Computed values

With DFT (r2SCAN), we obtain for monoclinic CoScLuSi$_2$ [C2/m] a number of 5d electrons per lutetium atom in filled states of 2.3, an occupied Lu 5d band centre relative to E$_F$ of -2.54 eV, a number of 4f electrons per lutetium atom in filled states of 14, an occupied Lu 4f band centre relative to E$_F$ of -4.57 eV, a number of 3d electrons per scandium atom in filled states of 1.9 and an occupied Sc 3d band centre relative to E$_F$ of -2.21 eV. Calculations on triclinic Ni$_3$FeAs$_2$ [P$\bar{1}$] with DFT (r2SCAN) yield a number of 3d electrons per iron atom in filled states of 6.8, an occupied Fe 3d band centre relative to E$_F$ of -2.88 eV, a number of 3d electrons per nickel atom in filled states of 8.9, an occupied Ni 3d band centre relative to E$_F$ of -2.05 eV, a number of 4s electrons per arsenic atom in filled states of 1.7 and an occupied As 4s band centre relative to E$_F$ of -12.38 eV.